Computed values

Ga at the (11-21)[1-100] symmetric tilt grain boundary in hcp Ru, one solute atom per 0.84 nm²; r2SCAN (remark: this method missed its lab check); segregation energy at the most stable site, relative to a substitutional site in bulk Ru (negative = favorable segregation): -0.62 eV